Computed values

H/Ge(111) surface, H-covered everywhere but the reaction site, reaction F* + H* → HF(g) (recombinative desorption) at two neighbouring top atoms (Ge-F and Ge-H), surface supercell of 1.25 nm² | transition-state theory on r2SCAN+rVV10 (remark: this method missed its lab check on barriers; the products lie above the transition state) | log10 of the rate constant of crossing the barrier in s⁻¹ (300 °C) -2.9 | log10 of the rate constant of crossing the barrier in s⁻¹ (400 °C) -0.5 | log10 of the rate constant of crossing the barrier in s⁻¹ (500 °C) 1.3